We ran LDA + Kubo-Greenwood on PBEsol geometries on random vacancies on the N sublattice of trigonal Ta₂N (P3̄m1, trigonal) (concentration 18% on the nitrogen sublattice, 6.1 per 100 sites overall, frozen ions, orientationally averaged) (remark: not checked against measurements; a cell changed shape, which a film might not allow) and found that its electrical resistivity in the T → 0 limit is 78.9 μΩ·cm and its ρ_res/c (c = defect concentration) is 13 μΩ cm per % of sites.
When randomly placed B atoms on Si sites in NiSi2 (Fm-3m) (5.8 per 100 lattice sites, or 9% of the Si sites, atoms at rest, averaged over directions) is calculated with LDA + Kubo-Greenwood on PBEsol geometries (remark: not checked against measurements; over 15% unsure, as the sampled cells differ; the extrapolation to zero broadening is over 20% unsure), the electrical resistivity in the T → 0 limit is 7.3 μΩ·cm and the ρ_res/c (c = defect concentration) is 1.3 μΩ cm per % of sites.
We ran PBEsol + Kubo-Greenwood on random vacancies on the C sublattice of cubic TiC (Fm3̄m, cubic) (concentration 24% on the carbon sublattice, 12.0 per 100 sites overall, frozen ions, orientationally averaged) (remark: not checked against measurements) and found that its electrical resistivity in the T → 0 limit is 209 μΩ·cm and its ρ_res/c (c = defect concentration) is 17 μΩ cm per % of sites.
We ran LDA + Kubo-Greenwood on PBEsol geometries on Si randomly substituted for Pd in hexagonal Pd₂Si (P6̄2m, hexagonal) (concentration 9% on the palladium sublattice, 5.8 per 100 sites overall, frozen ions, orientationally averaged) (remark: not checked against measurements; part may come from the host's own distortion; many defects may have changed form on relaxing; a cell changed shape, which a film might not allow) and found that its electrical resistivity in the T → 0 limit is 133 μΩ·cm and its ρ_res/c (c = defect concentration) is 23 μΩ cm per % of sites.